Computed values

[r2SCAN] intermetallic Y₄MoAl₃ in I4/mmm, no. 139: density of states within about 0.2 eV of the Fermi level = 0.608 states/eV per atom
[LDA] Zr₂WN (zirconium tungsten nitride) in P6₃/mmc, no. 194: density of states within about 0.2 eV of the Fermi level = 0.844 states/eV per atom
[PBEsol] intermetallic PtIn₄ in Pm-3m, no. 221: density of states within about 0.2 eV of the Fermi level = 0.537 states/eV per atom, Drude plasma energy (mean over directions) = 5.770 eV, resistivity times mean free path, ρλ (mean over directions) = 12.62 10⁻¹⁶ Ω m²
[LDA] NbTi₃Ge₂ (niobium titanium germanide) in I4mm, no. 107: density of states within about 0.2 eV of the Fermi level = 0.733 states/eV per atom
[HSE06] intermetallic HfPdAl₂ in P4/mmm, no. 123, keeping the HfPdGa₂ lattice: density of states within about 0.2 eV of the Fermi level = 0.325 states/eV per atom, mean Fermi velocity = 7.632 10⁵ m/s
[SOGGA] intermetallic TaRuIrAl in Pmmm, no. 47, keeping the TaRuIrCo lattice: density of states within about 0.2 eV of the Fermi level = 0.745 states/eV per atom, mean Fermi velocity = 4.241 10⁵ m/s
[r2SCAN] Nb4W in R-3m: density of states within about 0.2 eV of the Fermi level = 1.087 states/eV per atom
[PBEsol] intermetallic NbPd₆Ga in P4/mmm, no. 123, keeping the NbNi₆Ga lattice: density of states within about 0.2 eV of the Fermi level = 0.170 states/eV per atom
[HSE06] AgLuZn in P-62m (remark: doubtful): density of states within about 0.2 eV of the Fermi level = 0.479 states/eV per atom
[LDA] intermetallic ScRuNiIn in F-43m, no. 216: density of states within about 0.2 eV of the Fermi level = 0.332 states/eV per atom, mean Fermi velocity = 3.780 10⁵ m/s, shear modulus (Hill average) = 68.41 GPa, Young's modulus (Hill average) = 181.0 GPa, elastic constant C11 = 234.4 GPa, elastic constant C12 = 138.7 GPa
[HSE06] HfSe (hafnium selenide) in P6₃/mmc, no. 194, keeping the TiSe lattice: density of states within about 0.2 eV of the Fermi level = 0.261 states/eV per atom, mean Fermi velocity = 4.982 10⁵ m/s
[HSE06] ZrSi (zirconium silicide) in Pm-3m, no. 221: density of states within about 0.2 eV of the Fermi level = 0.999 states/eV per atom, mean Fermi velocity = 4.065 10⁵ m/s
[PBEsol] intermetallic TiIrAuCu in Pmmm, no. 47: density of states within about 0.2 eV of the Fermi level = 0.932 states/eV per atom, mean Fermi velocity = 2.521 10⁵ m/s, shear modulus (Hill average) = 66.85 GPa, Young's modulus (Hill average) = 181.8 GPa, Drude plasma energy (mean over directions) = 3.873 eV, resistivity times mean free path, ρλ (mean over directions) = 10.65 10⁻¹⁶ Ω m²
[AM05] intermetallic RuRh₃Pt₄ in P4/mmm, no. 123, keeping the RuRh₃Al₄ lattice: density of states within about 0.2 eV of the Fermi level = 1.307 states/eV per atom
[LDA] Fe5Sn in P-3m1: density of states within about 0.2 eV of the Fermi level = 0.809 states/eV per atom, spin polarisation near the Fermi level = -31.05 %, largest spin moment on one atom = 2.490 μB
[r²SCAN+rVV10+SOC] Zr₂B (zirconium boride) in R-3m, no. 166: density of states within about 0.2 eV of the Fermi level = 0.539 states/eV per atom